Simulation summary

Task: estimate the r²SCAN+rVV10 result for the (11-1) surface plane of Nb3K2Br9 (C2/m, No. 12) (remark: perhaps lowered by a distortion).
Answer: E_surf 0.24 J m⁻²